the gas-phase dissociative electron attachment e⁻ + MoCp(allyl)(CO)2 → MoCp(allyl)(CO)⁻ + CO by PBE0-D3(BJ)//ωB97X-D3(BJ) (remark: not checked against measurements) -> Eth (thermochemical, 0 K) 0.95 eV
the gas-phase dissociative electron attachment e⁻ + Ti(NH2)2 → Ti(NH2)⁻ + NH2 by PBE0-D3(BJ)//ωB97X-D3(BJ) (remark: not checked against measurements) -> Eth (thermochemical, 0 K) 3.37 eV
the gas-phase dissociative ionization e⁻ + S(OMe)2 → S(OMe) + OCH3⁺ (rearranged) + 2 e⁻ by PBE0-D3(BJ)//ωB97X-D3(BJ) (remark: not checked against measurements) -> Eth (thermochemical, 0 K) 9.93 eV
the gas-phase dissociative electron attachment e⁻ + BF(NH2)2 → B(NH2)2 + F⁻ by ωB97M-V//ωB97X-D3(BJ) (remark: not checked against measurements) -> Eth (thermochemical, 0 K) 3.94 eV
the gas-phase dissociative electron attachment e⁻ + BCl2(OMe) → BCl2 + OCH3⁻ by PBE0-D3(BJ)//ωB97X-D3(BJ) (remark: not checked against measurements) -> Eth (thermochemical, 0 K) 4.20 eV
gas-phase ion-pair formation e⁻ + BH2(tBu) → BH2⁻ + tBu⁺ + e⁻ by ωB97M-V//ωB97X-D3(BJ) (remark: not checked against measurements; a ground state's spin is unsure) -> Eth (thermochemical, 0 K) 10.46 eV
gas-phase dissociative ionization e⁻ + WMe → W + CH3⁺ + 2 e⁻ by r²SCAN-D4//ωB97X-D3(BJ) (remark: not checked against measurements; a ground state's spin is unsure) -> Eth (thermochemical, 0 K) 12.70 eV
the gas-phase dissociative ionization e⁻ + HCOOH → HCO⁺ + OH + 2 e⁻, parent molecule: formic acid by CCSD(T)//ωB97X-D3(BJ) -> Eth (thermochemical, 0 K) 12.73 eV
the gas-phase ion-pair formation e⁻ + ScBr → Sc⁺ + Br⁻ + e⁻ by ωB97M-V//ωB97X-D3(BJ) (remark: not checked against measurements; a ground state's spin is unsure) -> Eth (thermochemical, 0 K) 6.93 eV
the gas-phase dissociative electron attachment e⁻ + YCl3(OH2) → YCl2(OH2)⁻ (as loosely held pieces) + Cl by PBE0-D3(BJ)//ωB97X-D3(BJ) (remark: not checked against measurements) -> Eth (thermochemical, 0 K) 4.70 eV
production of OH⁻ plus Ru(OH)3 by dissociative attachment of a free electron to vapor-phase Ru(OH)4 by r²SCAN-D4//ωB97X-D3(BJ) (remark: not checked against measurements) -> Eth (thermochemical, 0 K) 1.38 eV
gas-phase dissociative ionization e⁻ + SeMe(iPr) → Se(iPr) + CH3⁺ + 2 e⁻ by PBE0-D3(BJ)//ωB97X-D3(BJ) (remark: not checked against measurements) -> Eth (thermochemical, 0 K) 12.62 eV
gas-phase dissociative electron attachment e⁻ + Me2CO → CH3C(O)CH2⁻ + H, parent molecule: acetone by r²SCAN-D4//ωB97X-D3(BJ) (remark: not checked against measurements) -> Eth (thermochemical, 0 K) 2.28 eV
gas-phase dissociative electron attachment e⁻ + ZnMe(SiH3) → ZnMe⁻ + SiH3 by ωB97M-V//ωB97X-D3(BJ) (remark: not checked against measurements) -> Eth (thermochemical, 0 K) 2.22 eV
gas-phase dissociative ionization e⁻ + SnCl3(OSiMe3) → SnCl3⁺ + OSiMe3 + 2 e⁻ by PBE0-D3(BJ)//ωB97X-D3(BJ) (remark: not checked against measurements) -> Eth (thermochemical, 0 K) 12.39 eV
the gas-phase ion-pair formation e⁻ + GaClI → GaI⁺ + Cl⁻ + e⁻ by B2GP-PLYP-D3(BJ)//ωB97X-D3(BJ) (remark: not checked against measurements) -> Eth (thermochemical, 0 K) 7.69 eV
the gas-phase ion-pair formation e⁻ + GaMe2(dmp) → GaMe2⁻ + dmp⁺ (rearranged) + e⁻, dmp: 3-dimethylaminopropyl by r²SCAN-D4//ωB97X-D3(BJ) (remark: not checked against measurements) -> Eth (thermochemical, 0 K) 7.82 eV
the gas-phase dissociative ionization e⁻ + SiH3(OH) → SiH2(OH) + H⁺ + 2 e⁻ by r²SCAN-D4//ωB97X-D3(BJ) (remark: not checked against measurements) -> Eth (thermochemical, 0 K) 17.33 eV
gas-phase dissociative ionization e⁻ + EtCHO → CH3CHCHO⁺ + H + 2 e⁻, parent molecule: propanal by CCSD(T)//ωB97X-D3(BJ) -> Eth (thermochemical, 0 K) 12.53 eV
reaction SiHFCl2(g) + e⁻ → SiHCl2(g) + F⁻(g) by r²SCAN-D4//ωB97X-D3(BJ) (remark: not checked against measurements) -> Eth (thermochemical, 0 K) 3.19 eV
gas-phase ion-pair formation e⁻ + GaMe2(nBu) → GaMe2⁺ + nBu⁻ + e⁻ by ωB97M-V//ωB97X-D3(BJ) (remark: not checked against measurements) -> Eth (thermochemical, 0 K) 8.99 eV
the gas-phase ion-pair formation e⁻ + Ni(CO)3(N2) → Ni(CO)2(N2)⁻ + CO⁺ + e⁻ by B2GP-PLYP-D3(BJ)//ωB97X-D3(BJ) (remark: not checked against measurements; the double hybrid and the other functionals disagree; spin-contaminated) -> Eth (thermochemical, 0 K) 16.02 eV
gas-phase dissociative ionization e⁻ + GeMe2I → GeMe2 + I⁺ + 2 e⁻ by CCSD(T)//ωB97X-D3(BJ) (remark: not checked against measurements; a structure keeps a stray imaginary mode) -> Eth (thermochemical, 0 K) 12.09 eV
gas-phase dissociative ionization e⁻ + AlMe2(NiPr2) → AlMe(NiPr2)⁺ + CH3 + 2 e⁻ by PBE0-D3(BJ)//ωB97X-D3(BJ) (remark: not checked against measurements) -> Eth (thermochemical, 0 K) 8.91 eV
Cl-loss channel forming Sn(NH2)⁻ in DEA to gaseous SnCl(NH2) by r²SCAN-D4//ωB97X-D3(BJ) (remark: not checked against measurements) -> Eth (thermochemical, 0 K) 3.45 eV
OH⁺ + Co + 2e⁻ fragmentation channel of gas-phase Co(OH) under electron ionization by B2GP-PLYP-D3(BJ)//ωB97X-D3(BJ) (remark: not checked against measurements) -> Eth (thermochemical, 0 K) 16.08 eV
gas-phase dissociative ionization e⁻ + ZnMe(NMe2) → Zn(NMe2)⁺ + CH3 + 2 e⁻ by PBE0-D3(BJ)//ωB97X-D3(BJ) (remark: not checked against measurements) -> Eth (thermochemical, 0 K) 10.28 eV
the gas-phase dissociative ionization e⁻ + nPrNH2 → CH3CH2CHNH2 + H⁺ + 2 e⁻, parent molecule: propylamine by ωB97M-V//ωB97X-D3(BJ) -> Eth (thermochemical, 0 K) 17.30 eV
the gas-phase dissociative ionization e⁻ + SiH3(NMe2) → SiH2(NMe2) + H⁺ + 2 e⁻ by B2GP-PLYP-D3(BJ)//ωB97X-D3(BJ) (remark: not checked against measurements) -> Eth (thermochemical, 0 K) 17.26 eV
H-loss channel forming SiH3CH⁻ in DEA to gaseous CH2SiH3, parent molecule: silylmethyl radical by PBE0-D3(BJ)//ωB97X-D3(BJ) (remark: not checked against measurements) -> Eth (thermochemical, 0 K) 3.24 eV
reaction TaH2F3(g) + e⁻ → TaH2F2(g) + F⁻(g) by r²SCAN-D4//ωB97X-D3(BJ) (remark: not checked against measurements) -> Eth (thermochemical, 0 K) 2.65 eV
the gas-phase dissociative electron attachment e⁻ + HfCl4(py) → HfCl4⁻ + pyridine, py: pyridine by PBE0-D3(BJ)//ωB97X-D3(BJ) (remark: not checked against measurements) -> Eth (thermochemical, 0 K) -0.14 eV